Calculated properties

formula	space group	case	method	remark	smallest-magnitude ¹¹⁹Sn A-tensor principal component [MHz]	¹¹⁹Sn HFC tensor principal value (second largest in magnitude) [MHz]	largest-magnitude principal value of the ¹¹⁹Sn hyperfine tensor [MHz]
rutile SnO2	P42/mnm	Tc on Sn's site, charge +1, spin 1, about C2h symmetry, nucleus: Sn with 6 O at 2.05 to 2.13 Å, 3.2 Å from the atom with the most spin, mean of 2 alike	HSE06	the isotropic part lacks core polarization	-294	-294	-318